Calculations on ZrMnLi2Se4 (P2/m) (spins alternating (100) planes) with HSE06 hybrid DFT yield a calculated bandgap energy of 0.79 eV.

With PET-OMat-S (machine-learned potential), we obtain for ScCoCuSn (F-43m) an aggregate compressional wave velocity V_P of 4.784 km s⁻¹, a polycrystalline transverse sound velocity of 2.369 km s⁻¹ and an elastic-constant Debye temperature T_D of 316.1 K.

Calculations on Al6Fe5 (Immm) (-1% biaxial strain in the (010) plane) with DFT (PBEsol) yield a magnetization M of 0.40 μB/atom.

With DFT (PBEsol), we obtain for PdCo2PtSn2 (P3m1) a magnetization M of 0.30 μB/atom.